DFT results

1. freestanding ZrO₂ membrane with (112) faces and 8 cation layers, derived from the tetragonal P42/nmc polymorph, Miller indices referred to a 3.6 × 3.6 × 5.2 Å cell, under -3% biaxial strain, clean surfaces: r2SCAN+rVV10 (remark: not checked against measurements; it may have no barrier to the lower form; only metastable) mean Bader charge of the cations in cation layer 1, counted inward from the surface and averaged over the two faces 2.61 e, mean Bader charge of the cations in cation layer 2, counted inward from the surface and averaged over the two faces 2.65 e, mean Bader charge of the cations in cation layer 3, counted inward from the surface and averaged over the two faces 2.69 e, mean Bader charge of the cations in cation layer 4, counted inward from the surface and averaged over the two faces 2.68 e
2. nickel monosilicide (NiSi) (space group Pnma, orthorhombic), (102) surface, outer planes as cut: Ni/Si/Ni/Ni at depths of 0.0/0.1/0.6/1.3 Å, axes: 5.2 × 3.4 × 5.6 Å: RPBE//rev-vdW-DF2 (remark: not checked against measurements) γ_surf (at mid-range chemical potentials) 2.39 J m⁻²
3. outward diffusion of H at the Al/Ni-terminated NiAl(110) surface, the most weakly bound atom of an adsorbed layer of 10.0 H atoms/nm² (7 per cell), with the others left on the surface, from its most stable site up to 2.15 Å deep to that on the surface, no tunneling: RPBE + harmonic transition-state theory on rescaled rev-vdW-DF2 geometries and vibrations (remark: not checked against measurements) base-10 logarithm of the rate constant in s⁻¹ at 200 °C 8.3, base-10 logarithm of the rate constant in s⁻¹ at 300 °C 9.2, base-10 logarithm of the rate constant in s⁻¹ at 400 °C 9.7
4. amorphous In-Ga-Zn oxide (In:Ga:Zn = 1:1:4), O atom (bonded to 1 In, 2 Ga and 1 Zn; to 1 In, 1 Ga and 1 Zn without the defect; 3.21 Å from the defect) at an O vacancy holding one H (charge -1; as H on metal; the missing O was bonded to 1 In and 3 Zn; nearest metals Ga at 1.5 Å, In at 1.8 Å, Zn at 2.5 Å, Zn at 2.6 Å and Zn at 3.3 Å): DFT (r2SCAN) (remark: such values missed their lab check; a learned potential made the glass; metals trap two of the electrons, and in HSE06 such forms are almost never as stable as charge +1) ¹⁷O C_Q 3.17 MHz, EFG asymmetry parameter η 0.46
5. hafnium metal (Hf) (space group P6₃/mmc, hexagonal), N bound to a monovacancy, nearest neighbors of N: 5 Hf: DFT (r2SCAN) ħω_min of the three N normal modes (frozen host) 52 meV, N vibrational energy ħω (middle of three modes, frozen host lattice) 63 meV, highest N vibrational frequency ħω in the rigid-lattice approximation 63 meV
6. MeOH adsorbed on amorphous SiO2 with 4.1 F per nm², adsorbed as the whole molecule, 0.69 per square nanometre: r2SCAN+rVV10 (remark: one small patch, and a learned potential made the glass; the surface is metastable, as it has a lower form) substrate deformation energy E_def,sub 0.12 eV, E_def(adsorbate) 0.00 eV, interaction energy (E_int) of the distorted fragments, adsorbate and surface -0.60 eV, nonlocal correlation contribution to the adsorption energy (dispersion) -0.27 eV, ZPE change on adsorption 0.07 eV, top harmonic vibrational wavenumber of the adsorbate 3775 1/cm
7. NH₃ on the rutile GeO₂ (110) surface, bare, adsorbed as the whole molecule, 0.93 per square nanometre: rev-vdW-DF2//r2SCAN+rVV10 (remark: depends on the slab's thickness) adsorption energy, defined as E(adsorbate/surface) − E(surface) − E(free adsorbate) -1.73 eV
8. non-crystalline In–Ga–Zn oxide with [In]:[Ga]:[Zn] = 1:1:2, O atom (neighbours Ga at 1.86 Å (which has 4 O), Zn at 1.91 Å (4 O), In at 2.13 Å (3 O); 3.41 Å from the defect) at an O vacancy (charge 0; the missing O was bonded to 1 In, 1 Ga and 2 Zn; nearest metals In at 1.5 Å, Zn at 2.2 Å, Zn at 2.3 Å, Ga at 2.7 Å and Zn at 3.5 Å), broadening of 1 eV, energy axis shifted so the ZnO peak matches experiment: r2SCAN with half a core hole (remark: not checked against measurements; a learned potential made the glass) O K-edge σ_abs at peak 1 of 3 1.40 Mb, cross section at the 2nd of 3 maxima in the O K-edge NEXAFS 0.55 Mb, σ_peak (O K-edge XAS, peak 3 of 3) 0.46 Mb